[HSE] Mn5SbTe8 (P3m1, no. 156): calculated minimum vertical gap between the valence and conduction bands = 0.77 eV
[GGA-PBE] Zn2PN3 (Cmc21): calculated minimum vertical gap between the valence and conduction bands = 3.21 eV
[HSE] ThZr2O6 (C2/c, no. 15): calculated minimum vertical gap between the valence and conduction bands = 5.41 eV
[GGA-PBE] Cs3BP2 (C2/c, no. 15): calculated minimum vertical gap between the valence and conduction bands = 1.78 eV